## sodium hafnium tin telluride (Na2HfSnTe4) (P2/m, #10)
r2SCAN+rVV10 results
V/N: 30.0 Å³ per atom

## intermetallic Mn4CoAl5 (P4/mmm, #123)
r2SCAN results
V/N: 13.3 Å³ per atom

## (H3O)ReO4 (P-1, #2)
r2SCAN+rVV10 results
V/N: 11.1 Å³ per atom

## Ir2Pt3 (R-3m)
r2SCAN results
V/N: 14.9 Å³ per atom

## intermetallic Co2Ni3Pt2 (C2/m, #12)
r2SCAN results
V/N: 12.2 Å³ per atom

## Y4PdSe2S (P2/m)
r2SCAN results
V/N: 23.5 Å³ per atom

## intermetallic V5Co (Cmmm, #65)
r2SCAN results
V/N: 12.7 Å³ per atom

## intermetallic Ca2YGa8 (Immm, #71)
r2SCAN results
V/N: 20.7 Å³ per atom